compound, symmetry, case, functional, remark, result
Fe₂Co₄NiPtB₄, Amm2, -, rMS-RPBEl, -, DOS within ~0.4 eV of EF 0.542 states/eV per atom; spin polarisation in the vicinity of the Fermi level -48.71 %; largest local spin magnetic moment μ_spin 2.612 Bohr magnetons
L12 TiZn₃, -, -, PBEsol, -, DOS within ~0.4 eV of EF 0.718 states/eV per atom; Voigt–Reuss–Hill shear modulus 44.42 GPa; E_VRH 118.0 GPa; elastic stiffness constant C11 136.8 GPa; elastic stiffness constant C12 103.7 GPa; elastic stiffness constant C44 83.83 GPa
Ti₂BC, Amm2, -, MS-PBEl, -, DOS within ~0.4 eV of EF 0.365 states/eV per atom
Sn3SiGe3C3, Cm, -, PBEsol, -, DOS within ~0.4 eV of EF 0.202 states/eV per atom; maximum zone-centre vibrational frequency of the computational cell 673.5 1/cm
Ba4Zn5Bi, C2/m, -, r2SCAN, -, DOS within ~0.4 eV of EF 0.690 states/eV per atom; Voigt–Reuss–Hill shear modulus 12.43 GPa; E_VRH 32.30 GPa; maximum zone-centre vibrational frequency of the computational cell 195.8 1/cm; Voigt-Reuss-Hill Poisson ratio ν_VRH 0.299; isotropic aggregate VP 2.744 km/s
TiMo₃S₂Se₆, P3m1, -4.5% equibiaxial strain in (0001), r²SCAN+D3(BJ), -, DOS within ~0.4 eV of EF 0.191 states/eV per atom; strain energy Es 61.91 meV per atom; mean in-plane stress σ∥ (positive = tensile) -11.37 GPa
Fe₃Zn, Cmmm, -, optB86b-vdW+SOC, doubtful, DOS within ~0.4 eV of EF 1.060 states/eV per atom; largest local spin magnetic moment μ_spin 1.746 Bohr magnetons; magnitude of the largest atomic orbital magnetic moment 0.057 Bohr magnetons
Sc₆ZnHg₂Al₃, Cmmm, -, PBEsol, -, DOS within ~0.4 eV of EF 0.702 states/eV per atom; Voigt–Reuss–Hill shear modulus 36.68 GPa; E_VRH 96.03 GPa; maximum zone-centre vibrational frequency of the computational cell 299.6 1/cm; enthalpy of mixing ΔH_mix from the P4/mmm end members Sc₂ZnAl and Sc₂HgAl 5.601 meV per atom; Voigt-Reuss-Hill Poisson ratio ν_VRH 0.309
La₂Mn₃CoGe₄, C222, -, HSEsol, -, DOS within ~0.4 eV of EF 0.258 states/eV per atom; spin polarisation in the vicinity of the Fermi level -21.94 %; largest local spin magnetic moment μ_spin 4.183 Bohr magnetons; enthalpy of mixing ΔH_mix from the I4/mmm end members LaMn₂Ge₂ and LaCo₂Ge₂ -29.44 meV per atom
ZrWMo₂Si₈, P4/mmm, -, LDA (VWN), -, DOS within ~0.4 eV of EF 0.220 states/eV per atom
ScYN₂, Cmmm, lattice fixed to that of ScInN₂, PBEsol, -, DOS within ~0.4 eV of EF 0.057 states/eV per atom
Mo₃PtS₇Te, P3m1, -, LDA (VWN), -, DOS within ~0.4 eV of EF 0.270 states/eV per atom
NbW3, Pm-3n, -, revTPSS, -, DOS within ~0.4 eV of EF 0.695 states/eV per atom; ΔH_mix from the Pm3̄n end members W and Nb 93.91 meV per atom
La₂AlGe, C2, -, TM, -, DOS within ~0.4 eV of EF 0.883 states/eV per atom
MgAuSb, F4̄3m, -, r2SCAN, doubtful, DOS within ~0.4 eV of EF 0.126 states/eV per atom
Pd₃Nb₂O₈, P1̄, lattice fixed to that of Cu₃Nb₂O₈, r2SCAN, doubtful: two programs disagree under PBEsol, DOS within ~0.4 eV of EF 0.229 states/eV per atom
Y₂Ga₂Se, C2/m, -, r2SCAN, -, DOS within ~0.4 eV of EF 0.224 states/eV per atom
Nb₂NiAl₃, P6₃/mmc, -, vdW-DF-cx, -, DOS within ~0.4 eV of EF 0.495 states/eV per atom
TiMoGeC₃, P3m1, +1.6% equibiaxial strain in (0001), r2SCAN, -, DOS within ~0.4 eV of EF 0.182 states/eV per atom; strain energy Es 7.485 meV per atom; mean in-plane stress σ∥ (positive = tensile) 5.668 GPa
LiZn₂GaAl, F222, -, r²SCAN+D3(BJ), -, DOS within ~0.4 eV of EF 0.348 states/eV per atom
NbSi₅C₆, P3m1, -, GFN1-xTB (tight binding), -, DOS within ~0.4 eV of EF 0.306 states/eV per atom
ordered Ta₀.₅Nb₀.₅Au₅, C2/m, -, r²SCAN+D3(BJ)-ATM, -, DOS within ~0.4 eV of EF 0.646 states/eV per atom; enthalpy of mixing ΔH_mix from the Cmmm end members NbAu₅ and TaAu₅ -0.827 meV per atom
ZrTa2Rh9, P-3m1, "+2% uniaxial strain along [11-20], other dimensions held", HSE06, -, DOS within ~0.4 eV of EF 0.422 states/eV per atom; strain energy Es 8.640 meV per atom; axial stress under uniaxial loading (tensile positive) 9.311 GPa
IrAsO₄, I4₁md, -, vdW-DF-C09, -, DOS within ~0.4 eV of EF 0.384 states/eV per atom; spin polarisation in the vicinity of the Fermi level -4.57 %; largest local spin magnetic moment μ_spin 0.103 Bohr magnetons
Zr4VWN6, C2/m, -, PBEsol, not the ground state, DOS within ~0.4 eV of EF 0.435 states/eV per atom; spin polarisation in the vicinity of the Fermi level 15.66 %; largest local spin magnetic moment μ_spin 1.206 Bohr magnetons
WTe₃Se₈, R3̄m, under 2 GPa, r²SCAN+SOC, -, DOS within ~0.4 eV of EF 0.356 states/eV per atom
InGaB₂As₃Sb, Cm, -, OFR2, -, DOS within ~0.4 eV of EF 0.071 states/eV per atom
ordered InAs₀.₅P₀.₅, P4/mmm, -, LDA, -, DOS within ~0.4 eV of EF 0.487 states/eV per atom; enthalpy of mixing ΔH_mix from the Fm3̄m end members InP and InAs 12.21 meV per atom; maximum zone-centre vibrational frequency of the computational cell 224.1 1/cm
Hf₂ZrCrN₂, Amm2, -, LDA, -, DOS within ~0.4 eV of EF 0.674 states/eV per atom; spin polarisation in the vicinity of the Fermi level 4.82 %; largest local spin magnetic moment μ_spin 0.901 Bohr magnetons
Nb₃Ge₂Sn, P3m1, -, PBEsol, -, DOS within ~0.4 eV of EF 0.862 states/eV per atom; elastic stiffness constant C11 110.4 GPa; elastic stiffness constant C12 115.2 GPa; elastic stiffness constant C13 70.56 GPa; elastic stiffness constant C33 122.6 GPa; elastic stiffness constant C44 -5.61 GPa
TaVCu6Zn4, I4/mmm, +2.4% shear strain between [110] and [001], HSE06, -, DOS within ~0.4 eV of EF 0.353 states/eV per atom; strain energy Es 2.369 meV per atom; stress in shear 2.378 GPa
CuAu₂SbSe₄, I4̄, -, LDA, -, DOS within ~0.4 eV of EF 0.422 states/eV per atom